r²SCAN on HSE06 geometries gives K on Ga's site in wurtzite GaN (space group P63mc) (charge 0, spin 1, about Cs symmetry, nucleus: N with 4 Ga at 1.92 to 1.96 Å, 2.84 Å from the atom with the most spin, mean of 2 alike) (remark: in a test radical the isotropic part was over 25% off the all-electron value) an isotropic hyperfine parameter A_iso of ¹⁴N of 2.41 MHz and a ¹⁴N anisotropic hyperfine constant b (A∥ = a + 2b) of 1.35 MHz.
B3LYP-D4/C-PCM gives the third transition state in the aqueous cleavage of the In-O bond of In(OH)2(H2O)-OSn(OH)3 (a cluster model of an oxide of In, Ga, Zn or Sn, such as IGZO or ITO) by HF2⁻ (3 further explicit waters, etchant at 1 mol/L, a path on which the metal first binds the new group; at this point: In-O breaks) an absolute value of the imaginary frequency of 72 cm-1.
r²SCAN ΔSCF on HSE06 geometries gives an O atom (bonded to 1 Ga at 1.95 Å, 1 Zn at 2.09 Å and 2 Hf at 2.24 to 2.27 Å; 2.8 Å from the defect's centre; 0.3 Å into the amorphous HfO2 from the interface) at a Zn vacancy with added H (charge +2; spin moment 1 μB; 2.5 Å into the amorphous InGaZn4O7 from the interface) in a stack of amorphous HfO2 on amorphous InGaZn4O7 (remark: atoms' shifts narrowly missed their lab check; one small model of the interface; the mean of any spin-split line; includes a wider rearrangement of the stack; atoms move off their sites; the passivant doesn't stay bonded at the defect) a change in the same atom's O 1s binding energy on introducing the defect of 0.67 eV.
HSE predicts that V_O–H complex near the a-SiO2/a-InGaZnO4 interface (1.5 Å into the a-SiO2 from interface 2) (remark: one site in one model) has a net spin magnetic moment in charge state +1 of 0.00 μ_B, a shortest bond length of the H atom, to Si, charge state +1 of 1.465 angstrom and a partial charge of the hydrogen atom from intrinsic atomic orbitals, charge state +1 of -0.16 e.
harmonic transition-state theory on RPBE//rev-vdW-DF2 predicts that adsorbed HCOOH → adsorbed CHOH + adsorbed O on Ru(0001) bearing 3.1 Me-amd ligands per nm² (1.59 nm² cell, Me-amd: N,N'-dimethylacetamidinate) has a log10 of the reactive sticking coefficient at 300 °C, neglecting site blocking by the layer of -20.9.
CCSD(T)//ωB97X-D3(BJ) gives the gas-phase dissociative ionization e⁻ + ScH(NMe2)2 → Sc(NMe2)2 + H⁺ + 2 e⁻ (remark: not checked against measurements) a 0 K thermochemical threshold energy of 16.81 eV.
DD-PBE0 on HSE06 geometries gives a substitutional Hg atom (Hg_C) in diamond (C) (charge 0, spin 1, about C2v symmetry, nucleus: C with 4 C at 1.50 to 1.57 Å, 1.5 Å from the atom with the most spin, mean of 2 alike) an A_iso(¹³C) of -6.98 MHz, a b(¹³C) (where A∥ = a + 2b) of 0.79 MHz and a Voronoi spin population of the atom of 0.009 electrons.
r²SCAN on HSE06 geometries gives Cr incorporated on the Zr sublattice (Cr_Zr) in monoclinic ZrO2 (charge 0, spin 1, about C1 symmetry, nucleus: Zr with 7 O at 2.04 to 2.28 Å, 3.1 Å from the atom with the most spin) (remark: hardly checked against measurements for such a metal; the isotropic part is numerically unsure by about 3 MHz; the isotropic part lacks core polarization; in a test radical the isotropic part was over 25% off the all-electron value) a ⁹¹Zr Fermi contact term A_iso of -9.26 MHz.
r²SCAN molecular dynamics gives one impact of a neutral 25 eV Ar atom on fluorinated monoclinic HfO2 ((-111) face) with 18.3 F per nm², after substitution of 2 F for O at 4.6 per nm² (θ = 0° from the surface normal, impact parameter b = 0.85 Å (F, depth 2.1 Å) and 1.61 Å (Hf, depth 2.9 Å), T_slab = 0 K, depth = 0 at the topmost host atom, negative above) (remark: the total energy wasn't well conserved; one trajectory, not a mean) a potential energy gained by the system at time 264.6 fs of 10.10 eV and a potential energy gained by the system at time 306.6 fs of 7.83 eV.
r²SCAN+rVV10 gives the reaction Si-O + H2 → Si-H + H-O of one molecule with one Si-O bond in Hf2Si2O5N2 glass (at one 1.63 Å bond picked for a low product, with the attacked Si bonded to 1 O and 3 N, and the leaving O to 1 Si and 2 Hf at angles of 123° and 126° to the bond, before the molecule comes) (remark: a learned potential made the glass) a net Bader charge of the silicon atom under attack of 3.12 e and a Bader charge on the leaving O atom of -1.53 e.
PBEsol ΔSCF on r²SCAN+rVV10 geometries gives a Si atom (bonded to 3 H and Cl) of intact adsorbed SiH3Cl on Ir(111)-(2×2) with 0.25 ML of O in fcc sites (coverage = 0.98/nm2) (remark: not checked against measurements; at best metastable, as a reacted form is lower) a ΔBE(Si 2p3/2) vs. Si bonded to 3 H and Cl in SiH3Cl(g) (adsorbate-free surface work function added) of -1.23 eV.
ωB97M-V/SMD//B3LYP-D4 gives the attack of H3PO4(aq) that breaks the Si–N bond of Si(NH2)2(OH)-NHSiH3 (a cluster representing silicon nitride) (1 M etchant, 2 more waters treated explicitly, associative channel) (remark: this method missed its lab check) a reactant complex (RC) electronic energy relative to infinitely separated reactants of -84.3 kJ mol⁻¹, a ΔE_elec of TS1 (Si–O formation, H transfer) vs. separated reactants of -71.8 kJ mol⁻¹, an electronic energy of the first intermediate (adduct) relative to the separated reactants of -148.6 kJ mol⁻¹, an electronic energy of transition state 2, where the silicon–oxygen bond forms, relative to infinitely separated reactants of -109.0 kJ mol⁻¹, an electronic energy of the second intermediate (adduct) relative to the isolated reactants of -124.6 kJ mol⁻¹ and a relative electronic energy of TS3 (transfer of 2 H, separated reactants = 0) of -92.8 kJ mol⁻¹.
LAK with a full core hole on r²SCAN geometries gives an O atom (neighbours Ga at 1.85 Å (which has 4 O), Ga at 2.08 Å (5 O), In at 2.12 Å (5 O); 2.16 Å from the defect) at an O vacancy (charge +2; the missing O was bonded to 1 In and 3 Ga; nearest metals In at 2.0 Å, Ga at 2.3 Å, Ga at 2.3 Å, Ga at 2.6 Å and Ga at 3.4 Å) in a-InGaZnO (In:Ga:Zn = 1:2:1) (1 eV broadening applied, energy calibrant: measured ZnO peak) (remark: such values missed their lab check; a learned potential made the glass; includes a lasting rearrangement of the glass) a leading-edge position of the O K-edge XAS at σ_abs = 0.25 Mb of 531.44 eV, a normalized first moment of the O K-edge XAS spectrum over 528–548 eV of 538.41 eV, an oxygen K-edge absorption peak energy (1st of 3 peaks) of 534.2 eV, an E_peak (O K-edge XAS, 2nd of 3 peaks) of 537.5 eV and an E_peak (O K-edge absorption, peak 3 of 3) of 546.7 eV.
RPBE at r²SCAN's lattice gives the H-Hf pair (H_i–Hf_Ge) in α-quartz GeO2 (space group P3121) (charge +1, C1 symmetry, local vibrational mode: the highest of 3, mainly a stretch of O-H) (remark: rough, as the stretch pulls hard on its neighbours) a mode frequency (harmonic) of 2717 cm-1.
HSE gives the C-C pair (C_N–C_N) in BN (space group F-43m) (charge +1, spin 1/2, about C2v symmetry, nucleus: B with 3 N at 1.56 to 1.57 Å and 1 C at 1.57 Å, 1.57 Å from the atom with the most spin, mean of 4 alike) a ¹¹B quadrupolar coupling constant CQ of -1.02 MHz, a ηQ of 0.12, a Voronoi spin population of the atom of 0.003 electrons, a s contribution to the site's PAW-sphere spin magnetisation of -0.001 electrons and an atomic p spin population ρp (PAW sphere) of 0.002 electrons.
optB86b-vdW on r²SCAN geometries predicts that Nb diffusing by the vacancy mechanism in AlIr (space group Pm-3m) (substituting for Ir, as a complex with a vacant Ir site) (remark: not checked against measurements) has a solute–vacancy binding energy (positive = attractive) of -0.08 eV.
LAK on r²SCAN geometries predicts that heavily doped InSb (F-43m) with 3.12% substitution of Sb by Sn ([Sn] = 4.5×10²⁰ cm⁻³) (neutral dopants in a periodic supercell, lattice constants fixed at the undoped r2SCAN+rVV10 values, without SOC) (remark: the same calculation in HSE06 missed its lab check) has a theoretical carrier-induced bandgap shift at matched hole density (undoped host, uniform neutralising background) of -0.002 eV, a shift of the absorption edge to higher energy in the dopant-free host with the same number of holes in jellium of 0.397 eV, a hole optical mass in the jellium-doped pure host at equal carrier density of 0.381 m_e and an unscreened plasma energy of the undoped host at the same hole concentration with a jellium background of 1.28 eV.
LAK ΔSCF on r²SCAN geometries gives a Zn atom (neighbours O at 2.00, 2.01 and 2.06 Å; H at 1.64 Å; nearest metal Ga at 2.74 Å; 1.64 Å from the defect) at interstitial H (charge -1; as H on metal; nearest metals Zn at 1.6 Å, Ga at 1.8 Å, Ga at 2.4 Å, Ga at 2.8 Å and Ga at 2.9 Å) in amorphous In-Ga-Zn oxide (In:Ga:Zn = 1:4:1) (remark: not checked against measurements; a learned potential made the glass; usually not the lowest form at this charge; includes a lasting rearrangement of the glass; without the cell's charged background, about 0.2 eV higher per unit of positive charge) a ΔEB(Zn 2p) with respect to the pristine-film Zn average of 0.57 eV.
BEEF-vdW + harmonic transition-state theory on rescaled rev-vdW-DF2 geometries and vibrations gives inward migration of P at the C54-TiSi2(111) surface with Si termination (a < b < c setting, P coverage 1.5 nm⁻², inward, lowest-energy surface site → lowest-energy site ≤ 2.15 Å deep) (remark: not checked against measurements; the clean surface is partly reconstructed; the saddle leads to a state with a displaced host atom) a log₁₀[k(200 °C)/s⁻¹] of -19.1, a log₁₀[k(300 °C)/s⁻¹] of -13.6 and a log₁₀[k(400 °C)/s⁻¹] of -9.7.
rev-vdW-DF2 gives the band of the Si-O stretch of OH bonded to Si (the lower in wavenumber of 2 such; 10 modes per cell) at the reacting site before the step O-H* + HfCl4 → O-HfCl3* + HCl on 4H-SiC(0001) surface with each topmost Si atom terminated by one OH group (A_cell = 1.0 nm²) (remark: not checked against measurements; an idealized termination) an IR intensity per cell from the dynamic dipole normal to the surface of 0.6 km/mol.
r²SCAN gives a Zn atom (bonded to 4 O; 3.25 Å from the defect) at an O vacancy (charge +2; the missing O was bonded to 1 In and 3 Zn; nearest metals Zn at 1.7 Å, Zn at 1.9 Å, Zn at 2.5 Å, In at 2.7 Å and Zn at 3.3 Å) in amorphous In-Zn oxide (In:Zn = 1:5) (remark: such values missed their lab check; a learned potential made the glass; includes a lasting rearrangement of the glass) a ⁶⁷Zn NMR quadrupolar coupling parameter C_Q of 14.7 MHz and an asymmetry parameter η of the electric field gradient tensor of 0.30.
harmonic transition-state theory on rev-vdW-DF2 gives the AlH(CH3)2* → Al(CH3)2* + H* step on Al-terminated RuAl(100) at a CH3 precoverage of 6.5 nm⁻² (lateral cell area: 1.07 nm²) (remark: this method missed its lab check on clean surfaces' barriers; the layer rearranges into a higher form than its reference, and a lower one may exist; an adsorbed state may be short-lived; the barrier may be too high, as the path starts above the reactants' lowest state) a common logarithm of the rate constant of the back reaction in s⁻¹ per site, at 300 °C and unit coverages of 4.9.
rev-vdW-DF2 gives MgCp2 adsorbed on bare θ-TaN(0001), ending in Ta (undissociated, 1.12 molecules/nm²) (remark: the same calculation in r2SCAN+rVV10 missed its lab check; partly dissociated, with a bond stretched by over 18%; the surface is metastable, as it has a lower form; at best metastable, as a reacted form is lower in r2SCAN+rVV10) an adsorption energy (negative if bound) of -4.50 eV.
r²SCAN+rVV10 gives hexafluorobutadiene adsorbed on bare bixbyite Y2O3(111) (undissociated, 0.52 molecules/nm²) (remark: not checked against measurements; at best metastable, as a reacted form is lower in r2SCAN+rVV10) an adsorption energy (negative if bound) of -2.97 eV.